Calculated properties

Compound; Symmetry; Functional; Lowest plasma frequency of any direction [eV]; Highest plasma frequency of any direction [eV]; Root-mean-square Fermi velocity [10⁵ m/s]; Resistivity times mean free path [10⁻¹⁶ Ω m²]; Resistivity times mean free path, along the best axis [10⁻¹⁶ Ω m²]; Resistivity times mean free path, along the worst axis [10⁻¹⁶ Ω m²]
NaCu3Co4O12; No. 204; r2SCAN; 1.60; 1.60; 1.24; 26.8; 26.8; 26.8